First-principles data

Q: What does Meep, on r2SCAN give for NiY5Se4 (I4/m, no. 87)?
A: The extinction ratio of the wire-grid polariser at a wavelength of 365 nm is 13.8 dB and the WGP transmission T (λ = 365 nm) is 71 %.

Task: estimate the Meep, on r2SCAN with the gap of G0W0@r2SCAN result for PtIrHfScSb2 (R3m, no. 160) (gap: G0W0, wavelength: 365, period: 100, width: 30, height: 150).
Answer: extinction ratio of the wire-grid polariser at a wavelength of 365 nm 45.5 dB and WGP transmission T (λ = 365 nm) 61 %

Task: estimate the an index that was given by hand result for Al3Cu2Mn2Cr3Si8 (P4/mmm, no. 123) (gap: HSE06, wavelength: 365, period: 100, width: 30, height: 150) (remark: with an index that was given by hand).
Answer: extinction ratio of the wire-grid polariser at a wavelength of 365 nm 65.6 dB, WGP transmission T (λ = 365 nm) 58 %, film RI at 365 nm 4.04 and film k at 365 nm 2.41

Q: What does Meep, on r2SCAN with the gap of HSE06 give for Co2Zr2GeTe (R3m, no. 160)?
A: The extinction ratio of the wire-grid polariser at a wavelength of 365 nm is 51.0 dB and the WGP transmission T (λ = 365 nm) is 55 %.

Q: What does Meep, on r2SCAN give for Al3Ga2O8 (C2/m, no. 12)?
A: The extinction ratio of the wire-grid polariser at a wavelength of 365 nm is 0.5 dB and the WGP transmission T (λ = 365 nm) is 92 %.

Task: estimate the Meep, on r2SCAN+U result for Ni4KO8 (I4/m, no. 87).
Answer: extinction ratio of the wire-grid polariser at a wavelength of 365 nm 20.9 dB and WGP transmission T (λ = 365 nm) 66 %

Task: estimate the Meep, on r2SCAN+U with the gap of HSE06 result for LiCuO2 (P21/c).
Answer: extinction ratio of the wire-grid polariser at a wavelength of 365 nm 36.9 dB and WGP transmission T (λ = 365 nm) 60 %

Q: What does Meep, on r2SCAN give for Al3LaNaSi5 (P3m1, no. 156)?
A: The extinction ratio of the wire-grid polariser at a wavelength of 365 nm is 42.9 dB and the WGP transmission T (λ = 365 nm) is 62 %.

Task: estimate the Meep, on r2SCAN result for ZnBaSi (P4/nmm, no. 129).
Answer: extinction ratio of the wire-grid polariser at a wavelength of 365 nm 31.9 dB and WGP transmission T (λ = 365 nm) 66 %

Q: What does Meep, on r2SCAN with the gap of HSE06 give for Al4Mg2Ca3Si4P2 (C2/m, no. 12)?
A: The extinction ratio of the wire-grid polariser at a wavelength of 365 nm is 65.4 dB.

Q: What does Meep, on r2SCAN with the gap of HSE06 give for Ca6CSb2O (Fm-3m, no. 225)?
A: The extinction ratio of the wire-grid polariser at a wavelength of 365 nm is 31.4 dB and the WGP transmission T (λ = 365 nm) is 65 %.

Task: estimate the Meep, on r2SCAN+U result for RhMoO4 (Cmmm).
Answer: extinction ratio of the wire-grid polariser at a wavelength of 365 nm 16.8 dB and WGP transmission T (λ = 365 nm) 70 %